Computed values

Calculations on Al2SeS (space group P3m1) (+4.5% biaxial strain in the (0001) plane, other dimensions held) with r²SCAN+D3(BJ) yield an electron effective mass of 0.51 mₑ.
Calculations on PbSiS4 (space group I-4) with GGA-PBEsol yield an electron effective mass of 0.57 mₑ.
With revPBE+D3, we obtain for BaAl2B2O7 (space group R32) (+1.5% biaxial strain in the (0001) plane) an electron effective mass of 0.55 mₑ.
With GGA-PBEsol, we obtain for PbSi5C6 (space group P31m, No. 157) (remark: doubtful) an electron effective mass of 0.38 mₑ.
With rev-vdW-DF2, we obtain for zirconium(IV) iodide (ZrI4) (space group P-43m, No. 215) (+2% biaxial (001) strain at constant perpendicular cell length) (remark: doubtful) an electron effective mass of 1.86 mₑ.
Calculations on Sn2WSiO8 (space group R3m, No. 160) (at 1 gigapascals) with r²SCAN yield an electron effective mass of 0.71 mₑ.
Calculations on HfZr2O6 (space group C2, No. 5) (-2% uniaxial strain parallel to [001]) with PW91 yield an electron effective mass of 0.65 mₑ.
With GGA-PBEsol, we obtain for GaAlPSb (space group Pmm2, No. 25) (remark: doubtful: the gap is so narrow that the bands may be inverted) an electron effective mass of 0.15 mₑ.
With LDA, we obtain for In2AlGaO6 (space group R3, No. 146) an electron effective mass of 0.23 mₑ.
Calculations on Na3Ag2Cl5 (space group C2/m, No. 12) with AM05 yield an electron effective mass of 0.37 mₑ.
With PBE+D3, we obtain for In4Se3S (space group P3m1, No. 156) an electron effective mass of 0.08 mₑ.
Calculations on a two-dimensional crystal of BiSbSeTe2 with rVV10 yield an electron effective mass of 0.09 mₑ.
Calculations on Pb6SSe2Te3 (space group C2, No. 5) with GLLB-SC (remark: doubtful) yield an electron effective mass of 0.18 mₑ.
With LDA, we obtain for Mg8SSe4Te3 (space group P3m1, No. 156) an electron effective mass of 0.20 mₑ.
With GGA-PBE, we obtain for LiAlTi2O6 (space group Pmm2, No. 25) (remark: doubtful) an electron effective mass of 2.12 mₑ.
Calculations on a sheet of WMoSe4 with GLLB-SC (remark: doubtful) yield an electron effective mass of 0.47 mₑ.